DFT results

## trigonal Cd (cadmium) (P-3m1), face: (0 0 1)
a learned potential, on slabs that it relaxed and DFT didn't results
mean surface energy of the equilibrium shape, from slabs that a learned potential relaxed and DFT didn't: 0.57 J/m²
share of the equilibrium shape on its main form of face, from slabs that a learned potential relaxed and DFT didn't: 37 %
flatness of the equilibrium shape, from slabs that a learned potential relaxed and DFT didn't: 1.36
elongation of the equilibrium shape, from slabs that a learned potential relaxed and DFT didn't: 1
sphericity of the equilibrium shape, from slabs that a learned potential relaxed and DFT didn't: 0.87
share of the equilibrium shape on {001}, from slabs that a learned potential relaxed and DFT didn't: 37 %

## hexagonal NdCuO2 (P6_3/mmc), face: (1 0 4)
a learned potential, on slabs that it relaxed and DFT didn't results
mean surface energy of the equilibrium shape, from slabs that a learned potential relaxed and DFT didn't: 0.95 J/m²
share of the equilibrium shape on its main form of face, from slabs that a learned potential relaxed and DFT didn't: 75 %
flatness of the equilibrium shape, from slabs that a learned potential relaxed and DFT didn't: 1
elongation of the equilibrium shape, from slabs that a learned potential relaxed and DFT didn't: 1.82
sphericity of the equilibrium shape, from slabs that a learned potential relaxed and DFT didn't: 0.83
share of the equilibrium shape on {104}, from slabs that a learned potential relaxed and DFT didn't: 2 %

## orthorhombic SrMgF4 (strontium magnesium fluoride) (Cmc2_1)
a learned potential, on slabs that it relaxed and DFT didn't results
mean surface energy of the equilibrium shape, from slabs that a learned potential relaxed and DFT didn't: 0.74 J/m²
share of the equilibrium shape on its main form of face, from slabs that a learned potential relaxed and DFT didn't: 34 %
flatness of the equilibrium shape, from slabs that a learned potential relaxed and DFT didn't: 1.48
elongation of the equilibrium shape, from slabs that a learned potential relaxed and DFT didn't: 1.29
sphericity of the equilibrium shape, from slabs that a learned potential relaxed and DFT didn't: 0.88

## SrPdF4 (I4/mcm)
a learned potential, on slabs that it relaxed and DFT didn't results
mean surface energy of the equilibrium shape, from slabs that a learned potential relaxed and DFT didn't: 0.56 J/m²
share of the equilibrium shape on its main form of face, from slabs that a learned potential relaxed and DFT didn't: 50 %
flatness of the equilibrium shape, from slabs that a learned potential relaxed and DFT didn't: 1.11
elongation of the equilibrium shape, from slabs that a learned potential relaxed and DFT didn't: 1
sphericity of the equilibrium shape, from slabs that a learned potential relaxed and DFT didn't: 0.86

## orthorhombic barium fluoride
a learned potential, on slabs that it relaxed and DFT didn't results
mean surface energy of the equilibrium shape, from slabs that a learned potential relaxed and DFT didn't: 0.58 J/m²
share of the equilibrium shape on its main form of face, from slabs that a learned potential relaxed and DFT didn't: 32 %
flatness of the equilibrium shape, from slabs that a learned potential relaxed and DFT didn't: 1.05
elongation of the equilibrium shape, from slabs that a learned potential relaxed and DFT didn't: 1.02
sphericity of the equilibrium shape, from slabs that a learned potential relaxed and DFT didn't: 0.94

## BaEuO2 (R-3m)
a learned potential, on slabs that it relaxed and DFT didn't results
mean surface energy of the equilibrium shape, from slabs that a learned potential relaxed and DFT didn't: 0.55 J/m²
share of the equilibrium shape on its main form of face, from slabs that a learned potential relaxed and DFT didn't: 100 %
flatness of the equilibrium shape, from slabs that a learned potential relaxed and DFT didn't: 1
elongation of the equilibrium shape, from slabs that a learned potential relaxed and DFT didn't: 1.02
sphericity of the equilibrium shape, from slabs that a learned potential relaxed and DFT didn't: 0.81

## monoclinic MgAlF5 (C2/c)
a learned potential, on slabs that it relaxed and DFT didn't results
mean surface energy of the equilibrium shape, from slabs that a learned potential relaxed and DFT didn't: 0.75 J/m²
share of the equilibrium shape on its main form of face, from slabs that a learned potential relaxed and DFT didn't: 21 %
flatness of the equilibrium shape, from slabs that a learned potential relaxed and DFT didn't: 1.07
elongation of the equilibrium shape, from slabs that a learned potential relaxed and DFT didn't: 1.56
sphericity of the equilibrium shape, from slabs that a learned potential relaxed and DFT didn't: 0.90

## tetragonal Ca2MnIrSi2 (P-4m2)
a learned potential, on slabs that it relaxed and DFT didn't results
mean surface energy of the equilibrium shape, from slabs that a learned potential relaxed and DFT didn't: 0.98 J/m²
share of the equilibrium shape on its main form of face, from slabs that a learned potential relaxed and DFT didn't: 44 %
flatness of the equilibrium shape, from slabs that a learned potential relaxed and DFT didn't: 2.03
elongation of the equilibrium shape, from slabs that a learned potential relaxed and DFT didn't: 1
sphericity of the equilibrium shape, from slabs that a learned potential relaxed and DFT didn't: 0.86

## π-thulium borate
a learned potential, on slabs that it relaxed and DFT didn't results
mean surface energy of the equilibrium shape, from slabs that a learned potential relaxed and DFT didn't: 1.20 J/m²
share of the equilibrium shape on its main form of face, from slabs that a learned potential relaxed and DFT didn't: 44 %
flatness of the equilibrium shape, from slabs that a learned potential relaxed and DFT didn't: 1.04
elongation of the equilibrium shape, from slabs that a learned potential relaxed and DFT didn't: 1.65
sphericity of the equilibrium shape, from slabs that a learned potential relaxed and DFT didn't: 0.88

## monoclinic BaAlF5 (barium pentafluoroaluminate) (P2_1)
a learned potential, on slabs that it relaxed and DFT didn't results
mean surface energy of the equilibrium shape, from slabs that a learned potential relaxed and DFT didn't: 0.47 J/m²
share of the equilibrium shape on its main form of face, from slabs that a learned potential relaxed and DFT didn't: 62 %
flatness of the equilibrium shape, from slabs that a learned potential relaxed and DFT didn't: 1.04
elongation of the equilibrium shape, from slabs that a learned potential relaxed and DFT didn't: 1.23
sphericity of the equilibrium shape, from slabs that a learned potential relaxed and DFT didn't: 0.82

## rutile nickel fluoride (P4_2/mnm)
a learned potential, on slabs that it relaxed and DFT didn't results
mean surface energy of the equilibrium shape, from slabs that a learned potential relaxed and DFT didn't: 0.88 J/m²
share of the equilibrium shape on its main form of face, from slabs that a learned potential relaxed and DFT didn't: 46 %
flatness of the equilibrium shape, from slabs that a learned potential relaxed and DFT didn't: 1
elongation of the equilibrium shape, from slabs that a learned potential relaxed and DFT didn't: 1.1
sphericity of the equilibrium shape, from slabs that a learned potential relaxed and DFT didn't: 0.93

## tetragonal BaScSb (I4/mmm)
a learned potential, on slabs that it relaxed and DFT didn't results
mean surface energy of the equilibrium shape, from slabs that a learned potential relaxed and DFT didn't: 0.54 J/m²
share of the equilibrium shape on its main form of face, from slabs that a learned potential relaxed and DFT didn't: 52 %
flatness of the equilibrium shape, from slabs that a learned potential relaxed and DFT didn't: 2.42
elongation of the equilibrium shape, from slabs that a learned potential relaxed and DFT didn't: 1
sphericity of the equilibrium shape, from slabs that a learned potential relaxed and DFT didn't: 0.80